Calculated properties

formula & system & functional & remark & adsorption energy (negative if bound) [eV] & change in adsorption energy from the clean surface (positive if weaker) [eV] \\
\hline
BH3 adsorbed on Mo(321) precovered with 16.2 B per nm² & 1.11 nm² cell & rev-vdW-DF2 & this method missed its lab check on clean surfaces; the search may have missed a lower arrangement of the layer & -2.74 & 0.14 \\